Computed values

With GGA-PBEsol, we obtain for GePb2SiC3Sn (P1) an energy relative to the composition-weighted average of GeSi3C3Sn and GePb3C3Sn in their Cm forms of -7.166 meV per atom.